Simulation summary

r²SCAN on HSE06 geometries gives the Ti_{Si}-P_{C} complex in 4H-silicon carbide (4H polytype, charge 0, spin 1/2, on the quasi-cubic site of C and the quasi-cubic site of Si, about Cs symmetry, nucleus: C with 3 Si at 1.83 to 1.86 Å and 1 Ti at 1.97 Å, 1.97 Å from the atom with the most spin) (remark: not fully relaxed; in a test radical the isotropic part was over 25% off the all-electron value) an isotropic HFCC for ¹³C of -9.97 MHz and a dipolar ¹³C hyperfine coupling constant T (A∥ = a_iso + 2T) of 0.56 MHz.

PBEsol on rescaled r²SCAN geometries predicts that the N_{i} defect in hexagonal TaSi2 (tantalum disilicide) (#180) (N absorbed from N2 gas into its preferred site, coordinated to 2 Si and 1 Ta) (remark: not checked against measurements) has an energy of solution ΔE_sol (ZPE not included) of 1.64 eV and a solution energy including r2SCAN zero-point energy of 1.68 eV.

LAK on r²SCAN geometries gives an O atom (bonded to 4 In; 2.74 Å from the defect) at interstitial H (charge -1; as H on metal; nearest metals Zn at 1.7 Å, In at 1.9 Å, In at 3.1 Å, Zn at 3.2 Å and In at 3.2 Å) in amorphous InGaZnO_x (In/Ga/Zn molar ratio 4/1/1) (remark: such values missed their lab check; a learned potential made the glass; usually not the lowest form at this charge; the sign means little, as η is near 1) a ¹⁷O quadrupolar coupling constant C_Q of -2.05 MHz.

rev-vdW-DF2 gives Al(C2H5)3 adsorbed on Al-terminated RuAl(100) precovered with 2.5 Me-amd per nm² (1.61 nm² cell, Me-amd: N,N'-dimethylacetamidinate) a net QTAIM charge on the adsorbate of -0.39 e, an adsorption-induced work function change of 0.23 eV and a largest harmonic frequency of the adsorbed species of 3007 cm-1.

r²SCAN+rVV10 gives the etch step (*Ge)2(*SiCl)SiCl + Cl(g) → (*Ge)(*SiCl)SiCl2 + *Ge• (Cl• breaking the Si-Ge back bond, from the Si side; Ge in place of two of the site's Si neighbours) on Si(100)-(2×1), with one Cl on each dimer atom (1.18 nm² cell) (remark: its electronic state is in doubt) a length of the Si–Cl bond formed in the reaction, in the product geometry of 2.08 Å.

PBEsol ΔSCF on r²SCAN+rVV10 geometries predicts that a surface Cu atom (bonded to 9 Cu, and to N of the adsorbate; 0.2 Å above the adsorbate-free surface's top heavy atom) beside intact adsorbed HNEt2 on clean Cu(111) (θ = 1.14 nm⁻²) (remark: its lab check passed, but had no case like this) has a Cu 2p3/2 core-level binding energy relative to E_F (calibrated against one experimental peak) of 932.48 eV and a Cu 2p3/2 core-level shift with respect to the substrate line of -0.33 eV.

HSE06 on r²SCAN geometries predicts that an In atom (bonded to 5 O; 2.83 Å from the defect) at interstitial H (charge +1; as a hydroxyl; nearest metals Zn at 2.5 Å, Zn at 2.6 Å, In at 2.8 Å, In at 2.8 Å and In at 3.2 Å) in amorphous InGaZnO_x (In/Ga/Zn molar ratio 2/1/2) (remark: such values missed their lab check, which had only other elements; a learned potential made the glass; includes a lasting rearrangement of the glass) has a C_Q(¹¹⁵In) of -227 MHz.

CCSD(T)//ωB97X-D3(BJ) gives the reaction of In(CH3)2(OH) with H2O to form In(CH3)(OH)2 and CH4 in the gas phase (remark: the same calculation in ωB97M-V missed its lab check on activation energies; its basis overbinds saddles with such heavy atoms, so the barrier is probably too low) a H(TS) − H(separated reactants) at 298 K on the singlet (S = 0) surface of 57.8 kJ/mol.

harmonic transition-state theory on optB88-vdW//rev-vdW-DF2 predicts that the reaction Ir(acac)3* → Ir(acac)2* + acac* on Ir(211) precovered with 2.2 B per nm² (1.82 nm² cell, acac: acetylacetonate) (remark: the same calculation in rev-vdW-DF2 missed its lab check on clean surfaces' barriers; DFT didn't follow the whole path; may be too fast, as any rise to the separated fragments isn't counted) has a log₁₀ of the forward rate constant k_f (s⁻¹) at 200 °C of 5.1, a log₁₀ of the forward rate constant k_f (s⁻¹) at 300 °C of 6.3, a log₁₀ of the forward rate constant k_f (s⁻¹) at 400 °C of 7.1 and a log10 of the fraction of gas-phase collisions with the surface that lead to reaction at 300 °C of 0.0.

HSE06 predicts that the Sn_{La} defect in hexagonal lanthanum oxide (charge 0, spin 1/2, about C3v symmetry, nucleus: O with 5 La at 2.42 to 2.83 Å, 3.21 Å from the atom with the most spin, mean of 3 alike) (remark: this charge is never the stable one) has a local p-channel spin population (PAW-sphere projection) of 0.020 electrons.

HSE06 predicts that the Zn_{Sn} defect in rutile tin dioxide (#136) (charge -1, spin 1/2, about Cs symmetry, nucleus: Sn with 6 O at 2.02 to 2.09 Å, 4.82 Å from the atom with the most spin, mean of 2 alike) (remark: the isotropic part lacks core polarization) has a tin-119 hyperfine tensor eigenvalue with the smallest absolute value of 11.5 MHz, an intermediate-magnitude principal value of the ¹¹⁹Sn hyperfine tensor of 14.1 MHz and a largest-magnitude principal value of the ¹¹⁹Sn hyperfine tensor of 14.1 MHz.

DD-r²SCAN predicts that the Ge_{Al} defect in α-alumina (#167) (spin-polarized, total moment 1 μB at charge state -2 and 0 μB at charge state -3) (remark: one charge is never the lowest (negative U); one vibration describes it poorly; such barriers missed their lab check, and real ones can be far lower) has a classical thermal barrier for electron capture from the 1D configuration-coordinate model, starting charge state -2 of 0.07 eV and an electron capture barrier from Marcus theory (initial charge state -2) of 0.04 eV.